First-principles data

PBEsol predicts that the (110) surface plane of AuRuTi2 in P4/mmm (8.6 Å film) has a density of states within about 0.2 eV of the Fermi level of 0.955 states/eV per atom.

TPSS predicts that Va_Mg^{×} in MgNa2C2O6 in R-3 (44-atom cell) has a net spin moment of the cell of 2 μB and a largest spin moment on one atom of 0.122 μB.

HSE06 predicts that Sn2In2O7 in C2/m has a calculated band gap of 2.9 eV.

HSE06 predicts that the (100) surface plane of CoScH3 in Cmcm (3.4 Å film) has an ionization energy of 2.8 eV.

PBEsol predicts that a slab model of the (0001) surface of PdCo (about 8 Å thick ({111} on the underlying cubic axes), with Ru for the outermost Pd) has a mean distance to the nearest neighbour of 2.483 Å, a height between the outermost atoms of 5.903 Å and a distance from a replaced site to the nearest atom of the rest of the film of 2.483 Å.

WC predicts that Fe_Ga in SC16 GaAs (1 in 16) (remark: doubtful: the moment doesn't fit the electron count, so bands are partly filled on this k-mesh) has a net spin moment of the cell of 4.295 μB and a largest spin moment on one atom of 3.391 μB.

PBEsol gives Bi_Sb in Au2Sr2Sb in Immm (25% Bi) a density of states within about 0.4 eV of the Fermi level of 0.467 states/eV per atom.

HSE06 predicts that the (110) surface plane of Au2Cs3Br in P4/mmm (5.9 Å film) has a calculated band gap of 2.7 eV.